DFT results

According to hybrid DFT (HSE06), triclinic La$_{36}$W$_5$MoO$_{72}$ (P$\bar{1}$) has a calculated band gap of 3.79 eV.
At the DFT (r2SCAN) level, tetragonal Cr$_4$Ni$_{15}$Ga (0 0 1) (P4/mmm) shows an E$_{ads}$ of H$_2$O (r2SCAN) of -0.53 eV.
According to DFT (r2SCAN), orthorhombic LaMoO$_3$ (Pnma) has a K$_0$ of 182 GPa.
At the DFT (r2SCAN) level, MgSn2O5 (Cmcm) shows a ρ$_{calc}$ of 5.46 g/cc, a signed distance to the hull of all other phases (positive above) of 57 meV/atom and a cohesive energy of the solid of 4.90 eV atom⁻¹.
At the DFT-PBEsol level, the (11-22) surface of Pr2Ir3Al (P63/mmc) shows a work function φ of 3.56 eV.
According to DFT (r2SCAN), Cu2ZnSiTe3S (Cm) has an enthalpy of formation of -0.31 eV atom⁻¹.
At the DFT (r2SCAN) level, orthorhombic Nb$_2$Ru$_5$Si$_3$ (Cmc2$_1$) shows a ρ$_{calc}$ of 9.08 g/cc, a cohesive energy of the solid of 6.43 eV atom⁻¹ and a total DOS at the Fermi energy of 0.459 per eV per atom.
At the r2SCAN+rVV10 level, triclinic Hg$_7$Cd$_8$MoSe$_8$S$_8$ (P1) shows a K$_0$ of 53 GPa.